crystal & symmetry & case & theory & remark & result \\
\hline
macedonite (PbTiO$_3$) & - & Li on the Pb site, best-case growth conditions for incorporation, μ_Li = -3.05 eV and μ_Pb = -1.59 eV with the elemental standard states as zero & r²SCAN with HSE06 band edges & not checked against measurements & formation energy at the VBM for charge state -1 1.73 eV; ΔH$_f$ (E$_F$ = E$_{VBM}$ + E$_g$/2) 0.20 eV \\
MgZn3Se4 & P-43m & Rh on Mg's site, an ordered alloy & DD-RSH-CAM & less sure for a partly filled d or f shell; a charge may not be stable & (+2/+1) charge transition level above the VBM 0.13 eV; (+2/+1) charge transition level below the CBM 3.25 eV \\
hydroxylated anatase TiO2(001), with 4.7 terminal OH per nm² & - & surface O atom (bonded to H and Ti, and to Hf of the adsorbate; 0.5 Å above the adsorbate-free surface's top heavy atom) beside intact adsorbed HfCl4, coverage 0.78 per nm² & HSE06 ΔSCF on r²SCAN+rVV10 geometries & its lab check passed, but had no case like this; the real surface's full reconstruction is left out & binding energy E$_b$ of the oxygen 1s level with respect to the vacuum level of the surface without adsorbates (calibrated to one measured line) 537.76 eV; O 1s core-level shift with respect to the substrate line 2.00 eV \\
amorphous InGaZnO4 with 6.9 OH per nm² & - & band of the symmetric Al-C stretch of CH3 bonded to Al (mixed with the rock of CH3 bonded to Al; one mode per cell) at the reacting site before the step O-H* + O-AlMe2* → (O)2AlMe* + CH4 (earlier: AlMe3 monomer binds at O-H and loses Me as CH4), 1.2 nm² cell & rev-vdW-DF2 & not checked against measurements; one small patch, and a learned potential made the glass & infrared intensity I$_⊥$ (per cell, field perpendicular to the surface plane) 1.5 km/mol \\
6-cation-layer rutile (P42/mnm) TiO$_2$(110) slab in vacuum & - & unpassivated slab, 2×1 in-plane supercell, 1 Be in place of Ti and 1 missing O per 38 Å², dopants in the second cation plane & one-shot HSE06 on r²SCAN+rVV10 orbitals and geometries & not checked against measurements & solution energy (taking up wurtzite BeO and giving off rutile TiO2) 2.068 eV per Be \\
AlAs & F$\bar{4}$3m, No. 216 & (111)[11$\bar{2}$] shear with a fixed superimposed hydrostatic pressure of 4 GPa, other stresses relaxed to their hydrostatic values, stress and strain in excess of the hydrostatic preload & r2SCAN & - & true stress in shear at 42% strain 5.79 GPa; true stress in shear at 45.5% strain 5.58 GPa \\
4H-SiC & P63mc & Li on C's site, 4H polytype, quasi-cubic (k) C site, charge +1, Li relaxed off the site, like an interstitial beside a vacancy, no free-carrier scattering, 1e20 defects/cm³, averaged over directions & PBEsol (partly with r²SCAN force constants) + T-matrix and Boltzmann transport & the same calculation in r2SCAN missed its lab check on dopants that give free carriers; from a small supercell, whose images affect the defect strongly; sensitive to a small gap between the defect's levels & lattice thermal conductivity at 300 K with defect scattering from the mass difference only 420 W m-1 K-1 \\
monoclinic HfO2 & P21/c & Si on Hf's site next to Ti on Hf's site, charge -1, C1 symmetry, local vibrational mode: the 2nd highest of 3, mainly a stretch of O-Si & r2SCAN & its lab check passed, but had no case like this & ²⁸Si→³⁰Si isotope shift of the harmonic frequency for the defect's Si atom -5.1 cm⁻¹; harmonic isotopic shift on replacing ¹⁶O with ¹⁸O at a site 1.65 Å from the defect's Si -31.0 cm⁻¹ \\
Ti & P6$_3$/mmc, No. 194 & vacancy-mediated migration of Ni, Ti-site substitutional–vacancy pair, vacancy also on the Ti site & r2SCAN & - & Ni magnetic moment at the saddle point 0.24 Bohr magnetons; relaxation volume ΔV$_{rel}$ at the transition state -12.4 Å³; closest Ni-Ti contact in the saddle-point configuration 2.32 Å \\
Si-I & - & pair made of substitutional Te and an interstitial O atom, M$_{tot}$ = 1 μ_B at q = +1, M$_{tot}$ = 0 μ_B at q = 0 & HSE06 & depends on the cell's size & (+1/0) charge transition level above the VBM 1.04 eV; (+1/0) charge transition level below the CBM 0.10 eV \\
ZB InP & - & pair made of C on the P site and a P vacancy defect, charge +2, Cs symmetry, local vibrational mode: the 2nd highest of 3 & HSE06 at r²SCAN's lattice & - & harmonic wavenumber for a supercell of 64 lattice sites with single-k-point sampling 554 cm⁻¹ \\
the reaction ScCp2Cl* → Sc(cyclo[CCHCHCHCH])CpCl* + H* on Al/Sc-terminated Al3Sc(111) precovered with 5.4 C2H5 per nm² & - & 2.03 nm² cell & r²SCAN+rVV10//rev-vdW-DF2 & the same calculation in rev-vdW-DF2 missed its lab check on clean surfaces' barriers; the barrier may be too high, as the path starts above the reactants' lowest state; it binds differently on the clean surface & TS energy shift, covered minus clean surface, gas-referenced 2.13 eV \\